Crystal, System, Theory, Remark, Result
amorphous InZnO_x (In/Zn = 1/3), "Zn atom (bonded to 4 O; 2.50 Å from the defect) at an O vacancy (charge +2; the missing O was bonded to 1 In and 2 Zn; nearest metals Zn at 2.2 Å, In at 2.2 Å, Zn at 2.2 Å, Zn at 2.5 Å and Zn at 2.8 Å)", LAK on r2SCAN geometries, such values missed their lab check; a learned potential made the glass, ⁶⁷Zn quadrupole coupling constant (C_Q) 17.5 MHz
amorphous In-Zn oxide (In:Zn = 1:2), "Zn atom (bonded to 4 O; 3.44 Å from the defect) at an O vacancy with one H 2.9 Å away (charge -1; as H on metal; the missing O was bonded to 4 Zn; the metals nearest to the vacant site are Zn at 1.5 Å, Zn at 1.6 Å, Zn at 1.8 Å, Zn at 2.3 Å and Zn at 3.2 Å)", HSE06 on r2SCAN geometries, "such values missed their lab check; a learned potential made the glass; it may ionize in a larger cell; metals trap two of the electrons, and in HSE06 such forms are almost never as stable as charge +1", ⁶⁷Zn quadrupole coupling constant (C_Q) -6.4 MHz
amorphous In-Zn oxide (In:Zn = 1:5), "Zn atom (neighbours O at 1.85, 1.97, 2.05 and 2.29 Å; nearest metal Zn at 2.67 Å; 2.03 Å from the defect) at an O vacancy (charge +2; the missing O was bonded to 4 Zn; nearest metals Zn at 1.9 Å, Zn at 2.0 Å, Zn at 2.1 Å, Zn at 2.9 Å and Zn at 3.3 Å)", LAK on r2SCAN geometries, "such values missed their lab check; a learned potential made the glass; the sign means little, as η is near 1", ⁶⁷Zn quadrupole coupling constant (C_Q) 39.5 MHz; asymmetry parameter of the nuclear quadrupole interaction 0.95
amorphous In-Ga-Zn-O (In:Ga:Zn = 1:3:6), "Zn atom (neighbours O at 1.81, 1.89 and 2.01 Å; nearest metal Zn at 2.70 Å; 2.38 Å from the defect) at an O vacancy (charge +2; the missing O was bonded to 4 Zn; nearest metals Zn at 2.4 Å, Zn at 2.8 Å, Zn at 3.0 Å, Zn at 3.1 Å and Ga at 3.6 Å)", LAK on r2SCAN geometries, such values missed their lab check; a learned potential made the glass; includes a lasting rearrangement of the glass, ⁶⁷Zn quadrupole coupling constant (C_Q) 52.8 MHz; asymmetry parameter of the nuclear quadrupole interaction 0.69